Simulation summary

formula & space group & method & result \\
\hline
CoGa₄ & #166 & r²SCAN, from the optical spectrum & Drude plasma energy ħω_p 6.07 eV \\
In2Te2S & Imm2 & strained cells' levels (r²SCAN, without spin-orbit coupling) & valence-band deformation potential 2.1 eV \\